Simulation summary

low-density a-InGaZnO₄ model with ρ = 5.53 g·cm⁻³, In atom (with a share of the trapped electrons; neighbours O at 2.08, 2.12, 2.29 and 2.45 Å; nearest metal In at 2.75 Å; 1.55 Å from the defect) at an O vacancy (charge 0; the missing O was bonded to 2 In and 1 Ga; nearest metals In at 1.5 Å, In at 2.0 Å, Ga at 2.9 Å, Ga at 3.2 Å and In at 3.2 Å) / HSE06 ΔSCF on r2SCAN geometries (remark: not checked against measurements; a learned potential made the glass) / core-level In 3d binding-energy shift (relative to its element's mean in the defect-free film) -0.30 eV